DFT results

wurtzite aluminum nitride (P63mc, #186), Zn incorporated on the Al sublattice paired with Ga incorporated on the Al sublattice (Zn_Al–Ga_Al), charge +1, spin 1, about Cs symmetry, nucleus: N with 2 Al at 1.90 Å, 1 Ga at 1.98 Å and 1 Zn at 2.11 Å, 3.25 Å from the atom with the most spin by DD-PBE0 on HSE06 geometries -> a_iso(¹⁴N) 7.62 MHz, ¹⁴N dipolar HFCC A_dip (A∥ = A_iso + 2A_dip) 13.0 MHz, ¹⁴N nuclear quadrupole coupling constant 4.79 MHz, local spin population from Voronoi analysis 0.557 electrons